Calculated properties

Compound, Space group, System, Functional, Remark, Result
amorphous ternary oxide containing indium and zinc in a mole ratio of 1 to 2, -, "O atom (neighbours Zn at 1.94 Å (which has 4 O), Zn at 1.98 Å (4 O), Zn at 2.00 Å (4 O), In at 2.16 Å (6 O)), sample 3, generated by quenching, no defect introduced, smeared by 1 eV, energy axis anchored to the peak position measured for ZnO", r²SCAN with a full core hole, not checked against measurements; a learned potential made the glass, O K-edge absorption cross section at the 1st of 3 peaks 1.21 Mb; O K-edge XAS peak cross-section (peak 2 of 3) 0.84 Mb; σ_abs at the 3rd of 3 O K-edge peaks 0.45 Mb
Cl diffusion along the (11-21)[1-100] symmetric tilt grain boundary in hcp Ru, -, -, r2SCAN meta-GGA, this method missed its lab check, segregation energy referenced to the solute's lowest-energy site in bulk Ru (negative values favor segregation) -1.13 eV
AuAl2 (purple plague), "Fm-3m, #225", "free-standing 0.59 nm diameter [100] nanowire, longitudinal transport at 300 K, one 9-atom Al6Au3 unit per period", PBEsol on rescaled r²SCAN geometries, "not checked against measurements; partly reconstructed from the ideal cut; run without spin, though it may be magnetic", Sharvin conductance 2.91 G₀; Sharvin conductance per unit cross section G_Sh/A 0.836 ×10¹⁵ S/m²; ballistic G/A as a fraction of the bulk value 1.13; conductivity relative to bulk at the same constant relaxation time 0.474
bimolecular gas-phase insertion step GeH2 + WO2Cl2 → WO2(GeH2Cl)Cl, -, -, transition-state theory with Eckart tunneling on ωB97M-V//ωB97X-D3(BJ), "this method missed its lab check on rates; in ωB97M-V at 300 °C it's limited by collisions, so only an upper bound; overstated, as the saddle lies below the reactants; may be far slower at low pressure", log10(k_∞/cm³ molecule⁻¹ s⁻¹) at 100 °C -9.5; log10(k_∞/cm³ molecule⁻¹ s⁻¹) at 200 °C -9.5; log10(k_∞/cm³ molecule⁻¹ s⁻¹) at 300 °C -9.4; log10(k_∞/cm³ molecule⁻¹ s⁻¹) at 400 °C -9.4
gaseous WCl5(NHtBu), -, name: (tert-butylamido)pentachlorotungsten, r²SCAN-D4//ωB97X-D3(BJ), not checked against measurements; the ion is at best metastable, first adiabatic ionization energy 8.52 eV
"Si(111), with one Cl on each top Si atom", -, "O atom (bonded to 2 Si of the surface) of reacted H2O2 (split into H2O (with no bond to the surface) and O (on Si)), coverage 0.87 per nm²", PBEsol ΔSCF on r²SCAN+rVV10 geometries, other products may be lower, binding energy E_b of the oxygen 1s level with respect to the vacuum level of the surface without adsorbates (calibrated to one measured line) 536.74 eV
HI* dissociation into H* and I* on CH2CHCH2-covered Ir(111) (CH2CHCH2 coverage 2.9 nm⁻²), -, slab cell with a surface area of 1.03 nm², r²SCAN+rVV10//rev-vdW-DF2, "the same calculation in rev-vdW-DF2 missed its lab check on clean surfaces' barriers; no saddle, as the path falls straight to the products", energy of the highest point on the proposed reaction path with respect to the isolated adsorbed products 1.99 eV
L12 NbRu3, "Pm-3m, #221", -, r²SCAN+SOC + Boltzmann transport, the same calculation in r2SCAN missed its lab check, phonon contribution to the electrical resistivity at 295 K 13.2 μΩ·cm; phonon contribution to the electrical resistivity at 373 K 17.1 μΩ·cm